Computed values

| Crystal | Space group | Case | Method | Remark | Result |
|---|---|---|---|---|---|
| amorphous SiO2 with 4.1 OH per nm² | - | etch step (*O)2SiF2 + HF(g) + HF(g) → (*O)SiF3 + *OH + HF(g) (HF breaking the Si-O back bond, with a second HF as the proton's relay), at a site where one Si atom starts bonded to F at 1.58, F at 1.58, O at 1.59, O at 1.61 Å, 1.45 nm² cell | transition-state theory on rev-vdW-DF2//r²SCAN+rVV10 | r2SCAN+rVV10 missed its lab check on barriers; one patch of a glass that a learned potential made; one site of one small amorphous model; the reference surface relaxed to a lower form; the surface is metastable, as it has a lower form | log10 k (k in s⁻¹) at 25 °C, starting from the adsorbed state -1.6; log10 k (k in s⁻¹) at 250 °C, starting from the adsorbed state 3.8; log10 k (k in s⁻¹) at 600 °C, starting from the adsorbed state 6.6 |
| oxygen vacancy in amorphous In–Ga–Zn–O (In:Ga:Zn = 2:1:1) | - | averaged over samples, EF at the CBM, relative to ½O2 | DD-PBE0 | a learned potential made the glass; not checked against measurements | E_form (q = +2, most stable site) 2.55 eV; E_form (q = 0, most stable site) 2.37 eV |
| the reaction SiH4* → SiH3* + H* on Mo(110) precovered with 8.0 O per nm² | - | 1.12 nm² cell | optB88-vdW//rev-vdW-DF2 | the same calculation in rev-vdW-DF2 missed its lab check on clean surfaces' barriers; the layer rearranges into a higher form than its reference, and a lower one may exist; an adsorbed state may be short-lived; the top lies below the separated reactants or products | reverse barrier height, Eb,rev, from products at infinite separation on the surface -0.22 eV |
| third transition state for cleavage of the In–N bond in the InN cluster model In(OH)F(H2O)-NHIn(OH)2(H2O) by HF2⁻ in aqueous solution | - | 3 further explicit waters, etchant at 1 mol/L, a path on which the metal first binds the new group; at this point: In-N breaks | ωB97M-V/SMD//B3LYP-D4 | - | Wiberg index of the scissile In–N bond to the leaving group 0.10; intrinsic atomic orbital partial charge on the central indium atom 1.62 e; partial charge on the leaving nitrogen from intrinsic atomic orbital analysis -1.03 e |
| InGaZnO4 quenched into the amorphous state at 270 K ps⁻¹ | - | In atom (bonded to 5 O; 3.65 Å from the defect) at an O vacancy (charge 0; the missing O was bonded to 1 In, 1 Ga and 1 Zn; nearest metals Ga at 1.6 Å, In at 2.4 Å, Zn at 2.5 Å, Zn at 2.8 Å and In at 3.0 Å) | HSE06 on r²SCAN geometries | such values missed their lab check, which had only other elements; a learned potential made the glass; it may ionize in a larger cell; the sign means little, as η is near 1 | indium-115 quadrupolar coupling C_Q -183 MHz |
| 1L-MoSSe on 1L-MoSe2 (AbA/BaB, Se-Mo-S bottom to top) | - | stacking written from the bottom layer up, anion sites capitalized, lattice mismatch fully accommodated by strain | HSE06-D3(BJ) on r²SCAN+rVV10 geometries | not checked against measurements | potential step ΔV (upper minus lower vacuum) -772.1 mV |
| amorphous SiC:H dielectric whose H atomic fraction is 42% (represented by Si40C44H60) | - | reaction Si-Si + HCl → Si-Cl + H-Si of one molecule with one Si-Si bond, at one 2.4 Å bond picked as typical, with the attacked Si bonded to 1 H, 1 C and 2 Si, and the leaving Si to 3 C and 1 Si at angles of 89°, 111° and 119° to the bond, with the molecule beside it, before it reacts | r²SCAN+rVV10 | the glass is a bond-switching model | attacked-Si Bader charge 1.10 e; Bader charge of the leaving silicon 2.21 e; Bader effective charge of the Cl atom originating from the molecule -0.44 e; Bader charge of the transferred hydrogen 0.35 e |
| Pb adatom on free-standing graphene with a hexavacancy (one six-membered ring missing) whose 6 rim atoms are replaced by N | - | - | r²SCAN+rVV10 | this method missed its lab check | binding energy at the global-minimum site with respect to the free atom, positive if bound 4.74 eV; relative energy of the deepest site (zero: Pb atom in its bulk) -1.64 eV; most favorable site energy, adatom on the perfect sheet as reference -4.27 eV |
| O vacancy with added H and F near the interface of amorphous Al2O3 on bixbyite In2O3(001) | - | 0.0 Å inside the bixbyite In2O3 layer, measured from interface 1 | HSE06 | one site in one model; not checked against measurements | passivation reaction energy (negative if exothermic) exchanging atoms with H2 molecules and F2 molecules (Fermi level at mid-gap of bixbyite In2O3) -6.10 eV; passivation reaction energy (negative if exothermic) from HF (Fermi level at mid-gap of bixbyite In2O3) -3.20 eV |
| orthorhombic lutetium monosilicide | Cmcm, orthorhombic | carbon in an interstitial position | RPBE + defect scattering theory | not checked against measurements | direction-averaged residual resistivity per atomic percent in the dilute limit 40.2 μΩ cm per at.% |
| H2 on clean CoSi2(111) with a Si-Co-Si trilayer termination | - | molecular adsorption, coverage 0.91 nm⁻² | r²SCAN+rVV10 | at best metastable, as a reacted form is lower in r2SCAN+rVV10 | net QTAIM charge of the adsorbate -0.01 e; change in work function on adsorption (ΔΦ) -0.01 eV |
| amorphous oxide with a metal composition of In:Ga:Zn = 10:1:1 | - | In atom (bonded to 5 O at 2.08 to 2.22 Å), defect-free, melt-quenched sample 3 | LAK on r²SCAN geometries | such values missed their lab check, which had only other elements; a learned potential made the glass | indium-115 quadrupolar coupling C_Q 124 MHz |
| elementary step cyclo[CCH(O)CH2CH2CCHCH2CH2]* + O* -> cyclo[CCH(O)CH2CH2CCHCH2CH]* + OH* on the Rh(211) surface | - | - | rev-vdW-DF2 | this method missed its lab check | ETS − EIS, with the reactants adsorbed separately as the initial state 1.58 eV |
| bond scission of adsorbed SiH3CH2CHCH2 that gives CH2CHCH2* and SiH3* on the Si-terminated (111) surface of NiSi2 | - | - | r²SCAN+rVV10//rev-vdW-DF2 | not checked against measurements | reaction energy E_rxn, non-interacting separate adsorbates -0.51 eV |
| bare W(110) | - | O atom (bonded to H and C, and to W of the surface) of intact adsorbed acetic acid, coverage 0.88 per nm² | RPBE ΔSCF on r²SCAN+rVV10 geometries | not checked against measurements; at best metastable, as a reacted form is lower | oxygen 1s binding energy plus the work function of the adsorbate-free surface, relative to the 1s binding energy of oxygen bonded to hydrogen and carbon in AcOH vapor -1.99 eV |
| reaction of the HF2⁻ anion with SiF3–OSiF3 (model compound for SiO2) that cleaves the Si–O linkage in water | - | 3 additional explicit water molecules, 1 M etchant, associative mechanism | ωB97M-V/SMD//B3LYP-D4 | this method missed its lab check; no saddle was found, so a constrained structure stands in for it | ΔG at 25 °C from the separated reactants to the first transition state (Si–O bond formation with hydrogen transfer) 56.0 kJ/mol |
| amorphous In-Ga-Zn oxide (In:Ga:Zn = 1:3:2) | - | Zn atom (bonded to 4 O; 3.38 Å from the defect) at an O vacancy (charge 0; the missing O was bonded to 1 In, 1 Ga and 1 Zn; nearest metals Zn at 1.5 Å, Ga at 1.6 Å, In at 2.5 Å, Ga at 3.1 Å and Ga at 3.1 Å) | HSE06 on r²SCAN geometries | such values missed their lab check; a learned potential made the glass | ⁶⁷Zn quadrupole coupling C_Q (eQV_zz/h) 8.2 MHz |
| the gas-phase dissociative electron attachment e⁻ + CFClBr → CFCl⁻ + Br | - | - | PBE0-D3(BJ)//ωB97X-D3(BJ) | not checked against measurements | thermochemical threshold at 0 K 0.99 eV |
| baddeleyite-type hafnium(IV) oxide | - | nickel in an interstitial position, charge +1, spin 1/2, about Ci symmetry, nucleus: Hf with 7 O at 2.05 to 2.22 Å, 2.93 Å from the atom with the most spin, mean of 2 alike | r²SCAN on HSE06 geometries | - | local spin population from Voronoi analysis -0.002 electrons |
| wurtzite AlN alloyed with Mg and Hf at 16.7% and 16.7% of the cation sites, respectively | - | (0001) thin film under 0% biaxial strain, one quasirandom Al32Mg8Hf8N48 supercell | LDA | the same calculation in r2SCAN+rVV10 missed its lab check | ε∞,⊥ 5.14; ε∞,∥ 5.44 |
| hexagonal tantalum(III) nitride | P-6m2, hexagonal | freestanding 1.3-nm-thick (0001)-oriented thin film, 9-atomic-layer slab with two Ta-terminated surfaces | PBEsol on rescaled r²SCAN geometries | functionals differ widely on its moments | maximum atomic magnetic moment 0.00 μB |
| amorphous oxide with a metal composition of In:Ga:Zn = 1:1:4 | - | O atom (bonded to 2 Ga and 1 Zn; 3.03 Å from the defect) at an O vacancy (charge +2; the missing O was bonded to 2 Ga and 1 Zn; nearest metals Zn at 2.6 Å, Ga at 3.0 Å, Zn at 3.1 Å, Ga at 3.1 Å and In at 3.1 Å) | LAK on r²SCAN geometries | such values missed their lab check; a learned potential made the glass; includes a lasting rearrangement of the glass | ¹⁷O quadrupolar coupling constant C_Q 4.97 MHz |
| amorphous oxide with a metal composition of In:Ga:Zn = 3:1:2 | - | O atom (of a hydroxyl; neighbours Ga at 1.91 Å (which has 4 O), Zn at 1.92 Å (4 O); H at 0.988 Å; 0.99 Å from the defect) at interstitial H (charge +1; as a hydroxyl; nearest metals Zn at 2.2 Å, Ga at 2.5 Å, Ga at 2.8 Å, Zn at 2.8 Å and In at 3.0 Å) | LAK with a full core hole on r²SCAN geometries | such values missed their lab check; a learned potential made the glass | O K-edge onset energy relative to that of the same atom in the defect-free cell 1.04 eV; shift of the intensity-weighted mean energy of the O K-edge absorption vs. the same atom with the defect absent 0.77 eV |
| hydroxylated α-Al2O3(0001) slab carrying 15.3 bridging OH groups per square nanometer of surface | - | C atom (in C12H30HfN3; bonded to 3 H and C; one of 6 alike) of the adsorbed product of the step O-H* + Hf(NEt2)4 → O-Hf(NEt2)3* + HNEt2, coverage 0.73 × 10¹⁴ cm⁻² | r²SCAN on r²SCAN+rVV10 geometries | the product may have lower forms | atoms-in-molecules (AIM) charge on C in the ground state 0.07 e; Bader charge on core-ionised C, counting the hole's positive charge -1.08 e; screening electrons gained by the adsorbate with the core hole (Bader count, which overstates charge transfer) 0.12; range (max − min) of C 1s shifts over like atoms in the initial-state approximation 0.22 eV |
| amorphous oxide with a metal composition of In:Ga:Zn = 1:2:1 | - | O atom (bonded to 1 In, 2 Ga and 1 Zn; 3.96 Å from the defect) at an O vacancy holding one H (charge +1; as H on metal; the missing O was bonded to 1 In and 2 Ga; nearest metals Ga at 1.9 Å, In at 2.0 Å, Ga at 2.9 Å, In at 3.1 Å and Zn at 3.3 Å) | LAK on r²SCAN geometries | such values missed their lab check; a learned potential made the glass; includes a lasting rearrangement of the glass | ¹⁷O quadrupolar coupling constant C_Q 4.12 MHz |
| removal of one hydrogen atom from an isolated SiH2(AsH3) molecule to leave SiH(AsH3) | - | - | r²SCAN-D4//ωB97X-D3(BJ) | not checked against measurements | dissociation energy at 0 K 3.06 eV |
| gaseous Se(NMe2)2 | - | name: bis(dimethylamido)selenium | PBE0-D3(BJ)//ωB97X-D3(BJ) | not checked against measurements; the ion is at best metastable | EA (adiabatic) 0.06 eV; negative-ion vertical detachment energy 1.46 eV |
| amorphous oxide with a metal composition of In:Ga:Zn = 2:1:3 | - | O atom (bonded to 2 In, 1 Ga and 1 Zn; 3.79 Å from the defect) at interstitial H (charge -1; as a hydroxyl; nearest metals Zn at 2.4 Å, Ga at 2.5 Å, In at 2.7 Å, In at 2.7 Å and In at 2.7 Å) | r²SCAN | not checked against measurements; a learned potential made the glass; metals trap two of the electrons, and in HSE06 such forms are almost never as stable as charge +1; includes a lasting rearrangement of the glass; without the cell's charged background, about 0.2 eV higher per unit of positive charge; with the core hole its sign may differ | O 1s XPS binding energy shift (initial-state approximation) referenced to the mean of all O sites in the defect-free film 0.11 eV; O 1s BE shift (initial state only, same atom, defective minus pristine) 0.09 eV |
| amorphous SiO2 (OH/Si = 1/6, modeled as Si36O75H6) | - | reaction Si-O + HF → Si-F + H-O of one molecule with one Si-O bond, for the bond with the lowest-energy transition state found | r²SCAN+rVV10 | barely checked against measurements; the glass is a bond-switching model; probably about 0.2 eV too low, to judge by coupled cluster on molecules; the attacked bond doesn't fully break | barrier height from the molecule's lowest-energy configuration adjacent to the bond 0.97 eV |
| bare Ru(0001) | - | reaction Ti(NMe2)4 → Ti(NMe2)3* + NMe2* (Ti(NMe2)4 = tetrakis(dimethylamido)titanium) at a full inhibitor layer of bis(dimethylamino)dimethylsilane (bound by SiMe2(NMe2)2 → SiC6H17N2* + ½ H2; 1.9 per nm²), less one molecule per cell,, 1.57 nm² cell | rev-vdW-DF2//r²SCAN+rVV10 | not checked against measurements; the inhibitors move aside, over an unknown barrier; the top may be a constrained point on the way into the layer | ETS relative to the separated reactants 0.06 eV; ETS(inhibited) − ETS(uninhibited), each at its best site 2.37 eV |
| vertical heterostructure of bottom WSe2 (AbA), middle MoSe2 (BcB) and top WSe2 (CaC) monolayers | - | stacking written from the bottom layer up, anion sites capitalized, lattice mismatch fully accommodated by strain | r²SCAN+rVV10 | not checked against measurements | calculated band-gap energy 1.22 eV |
| aqueous [YF4(OH)(H2O)2]²⁻ ion | - | pentagonal bipyramidal, S = 0 | ωB97M-V/SMD//B3LYP-D4 with no outer waters | - | HOMO level -9.919 eV; LUMO eigenvalue (state may have diffuse character) 0.761 eV; continuum solvation energy -880.3 kJ/mol; molecular dipole moment referenced to the center of mass 4.96 D |